Simulation summary

| Compound | Symmetry | Functional | Remark | Formation energy [eV/atom] |
|---|---|---|---|---|
| Sc4SbTe4 | C2/m | OFR2 | doubtful: it includes the strain energy of another functional's geometry | -1.28 |
| CSiTaV | P-3m1 | rVV10 | - | -0.43 |
| CaZnSn | F-43m | DFT-PBEsol | - | -0.49 |
| HfNbRuZn | I4/mmm | hybrid DFT (HSE06) | - | -0.30 |
| ScGaN2 | C2/m | DFT-PBEsol | - | -1.11 |
| AsLi$_2$Na | R3m | DFT (r2SCAN) | - | -0.69 |
| Cu$_3$Ni | Pmm2 | MS-PBEl | - | 0.04 |
| YInTe2 | Amm2 | PET-MAD-S 1.6 (machine-learned potential) | - | -1.11 |
| CaCu2Al3 | P6/mmm | DFT-PBEsol | - | -0.33 |
| ordered MgS$_{0.4}$Te$_{0.6}$ | I-4m2 | DFT-PBEsol | - | -1.03 |
| BaScTe$_3$ | C2/m | DFT-PBEsol | - | -1.24 |
| Ag$_3$Br$_5$Na$_2$ | C2/m | rev-vdW-DF2 | doubtful: it includes the strain energy of another functional's geometry | -1.07 |
| AuGa | Pnma | MACE-MPA-0 (machine-learned potential) | - | -0.24 |
| BHf$_3$N | R3m | hybrid DFT (HSE06) | doubtful: it includes the strain energy of another functional's geometry | -0.93 |
| AsAu$_2$CuS$_4$ | I-42m | optB88-vdW | doubtful: it includes the strain energy of another functional's geometry | -0.06 |
| BaLa | P-3m1 | hybrid DFT (HSE06) | - | 0.11 |